Calculated properties

A (10$\bar{1}$0) slab of FrKI$_{2}$ (R$\bar{3}$m) (thickness t = 12.0 Å) was studied in HISS, where its ionization potential equals 5.45 eV.
A (100) slab of CdZn$_{3}$S$_{4}$ (Pmn2$_{1}$) (thickness t = 9.6 Å) was studied in DFT-PBEsol, where its ionization potential equals 6.06 eV.
A (11$\bar{2}$0) slab of B$_{5}$PAs$_{3}$Sb (R3m) (thickness t = 3.4 Å) was studied in DFT-PBEsol, where its ionization potential equals 5.34 eV.
The (10-11) surface of Y2Se3 (R-3c) (5.9 Å film) was studied in DFT-PBEsol, where its ionization potential equals 5.19 eV.
A (11$\bar{2}$0) slab of BaSrNCl (R3m) (thickness t = 11.8 Å) was studied in hybrid DFT (HSE06), where its ionization potential equals 2.82 eV.
A (11$\bar{2}$0) slab of Li$_{2}$TiN$_{2}$ (P$\bar{3}$m1) (thickness t = 7.6 Å) was studied in rev-vdW-DF2, where its ionization potential equals 3.96 eV.
A sheet of PbCdBr2I2 (C2/m) (4 layers) was studied in r2SCAN+D3(BJ), where its ionization potential equals 6.67 eV.
Within BEEF-vdW, a sheet of NbMo2Se6 is found to have an ionization potential of 5.65 eV.
Within vdW-DF3-opt1, the (100) surface of RbK2I3 (Immm) (10.0 Å film) is found to have an ionization potential of 5.44 eV.
The (001) surface of SiN2 (Pa-3) (8.9 Å film) was studied in TASK, where its ionization potential equals 5.87 eV.
An atomically thin sheet of In$_{2}$AlGaS$_{3}$Se was studied in TPSS (remark: doubtful), where its ionization potential equals 6.27 eV.
A (010) slab of ScNbO$_{4}$ (scandium orthoniobate) (C2/c) (thickness t = 10.5 Å) was studied in DFT (r2SCAN) (remark: doubtful: the cells may differ in a second way, such as a distortion that only some of them made, so their differences needn't come from the stated change), where its ionization potential equals 6.95 eV.